First-principles data

| formula | case | theory | result |
|---|---|---|---|
| gaseous Ti(SH)4 | name: tetrakis(sulfanyl)titanium | ωB97X-D3(BJ) | Ti–S distance (center to ligand) 2.255 Å; smallest S–Ti–S valence angle 108 degrees; widest S–Ti–S angle 111 degrees |
| gaseous Ti(SH)3⁺ | singlet, cation of: tris(sulfanyl)titanium | ωB97X-D3(BJ) | Ti–S distance (center to ligand) 2.192 Å; smallest S–Ti–S valence angle 112 degrees; widest S–Ti–S angle 113 degrees |
| gaseous TiS⁻ | doublet, anion of: titanium monosulfide | ωB97X-D3(BJ) | distance between Ti and S 2.125 Å |
| gaseous TiS⁺ | doublet, cation of: titanium monosulfide | ωB97X-D3(BJ) | distance between Ti and S 2.003 Å |